At the r2SCAN+rVV10 shifted to the HSE06 gap level, orthorhombic rubidium tantalum sulfide (Rb4Ta2S11) in #29 shows a n (E ∥ a, λ = 589 nm) of 2.31, a nb(589 nm) of 2.34 and a real part of the refractive index for E ∥ c at 589 nm of 2.41.
According to r2SCAN shifted to the HSE06 gap, triclinic NaLi2BP2O8 in #2 has a refractive index at 589 nm at 42° to the c axis of 1.56, a n (λ = 589 nm, E at 6° to b) of 1.56 and a refractive index at 589 nm in a direction 21° from the a axis of 1.57.